Computed values

| compound | symmetry | method | ΔE_mix vs. R-3m KHfS2 and R-3m KTiS2 [meV per atom] |
|---|---|---|---|
| K2HfTiS4 | P2/m | PET-MAD-S 1.6 (machine-learned potential) | -15.57 |